Computed values

| compound | theory | shortest bond from adsorbate Ti to surface N [Å] | shortest bond from adsorbate Ti to surface Ti [Å] | shortest bond from adsorbate N to surface Ti [Å] | shortest bond from adsorbate Cl to surface Ti [Å] | longest Ti-N bond length within the adsorbate [Å] | C-N bond length within the adsorbate [Å] |
|---|---|---|---|---|---|---|---|
| Ti(N(CH3)2)2(NH)Cl adsorbed on N/Ti-terminated TiN(100) | rev-vdW-DF2 | 1.95 | 2.84 | 2.03 | 2.57 | 2.19 | 1.47 |